{"compound": "reaction Ru(hfac)* → Ru(CF3C(O)CC(CF3)O)* + H* on Ru(0001)", "system": "hfac: hexafluoroacetylacetonate", "method": "RPBE//rev-vdW-DF2", "barrier height from the adsorbed reactant to the transition state [eV]": 0.32}
{"compound": "acac-release step SiH2OC(CH3)(CHC(CH3)(O))* ⟶ acac* + SiH2* at the Mo(111) surface", "system": "acac: acetylacetonate", "method": "rev-vdW-DF2", "remark": "this method missed its lab check; the barrier may be too low, as DFT didn't follow the whole path", "barrier height from the adsorbed reactant to the transition state [eV]": 0.46}